crystal, space group, functional, mean electron effective mass [electron masses]
Rb2AgRhH6, P-3m1, mBEEF, 0.78